DFT results

We ran r2SCAN+rVV10 on monoclinic Rb4PdPtAs2 (C2/m) and found that its N(E_F) with SOC is 0.27 per eV per atom. We ran r2SCAN on tetragonal WMo4Cr (P4/mmm) and found that its N(E_F) with SOC is 0.45 per eV per atom. When orthorhombic CaMg2Sn3 (Cmmm) is calculated with r2SCAN, the N(E_F) with SOC is 0.37 per eV per atom. We ran r2SCAN on trigonal Ta3NbIn2C2 (P3m1) and found that its N(E_F) with SOC is 0.43 per eV per atom. When orthorhombic Sr2Sn3Ge (Imm2) is calculated with r2SCAN, the N(E_F) with SOC is 0.35 per eV per atom. We ran r2SCAN on hexagonal YMgPt (P-62m) and found that its N(E_F) with SOC is 0.76 per eV per atom and its atomisation energy per atom including spin-orbit effects is 4.64 eV atom⁻¹. We ran r2SCAN on cubic Np3As4 (I-43d) and found that its N(E_F) with SOC is 0.75 per eV per atom. We ran r2SCAN+rVV10 on Cu2ScTe3 (C2/m) and found that its N(E_F) with SOC is 0.38 per eV per atom. When tetragonal Hf9In2Ga (P4/mmm) is calculated with r2SCAN, the N(E_F) with SOC is 0.73 per eV per atom. When rhombohedral Ni2Te3 (R-3m) is calculated with r2SCAN+rVV10, the N(E_F) with SOC is 0.66 per eV per atom. We ran r2SCAN on rhombohedral AgReCl6 (R-3) and found that its N(E_F) with SOC is 0.37 per eV per atom. We ran r2SCAN on Ir4PdB4 (P-1) and found that its N(E_F) with SOC is 0.34 per eV per atom.